Computed values

- GeSiO₄ in No. 152, interstitial O: r2SCAN with HSE06 band edges unpaired electrons (charge +1) 1, unpaired electrons (charge 0) 0.00, unpaired electrons (charge -1) 1, unpaired electrons (charge -2) 0.00
- GeO₂, interstitial S diffusion, α-quartz, charge state 0: HSE06 (remark: this method missed its lab check) migration barrier (along [0 0 1]) 1.08 eV